Computed values

Calculations on the elementary step CH3C(C)OH* + * → CH3CC* + OH* on Ru(0001) with rev-vdW-DF2 (remark: this method missed its lab check) yield an activation barrier from the adsorbed reactant of 0.60 eV.